Simulation summary

## Mg2Ag3In [P-3m1]
r²SCAN results
computed energy band gap: 0.0 eV

## AgCd2ZnF8 [P-1]
r²SCAN results
computed energy band gap: 1.1 eV

## MoFe3 [P4/mmm, #123]
HSE06 results
computed energy band gap: 0.0 eV

## Mg5Bi [Cmmm, #65]
r²SCAN results
computed energy band gap: 0.0 eV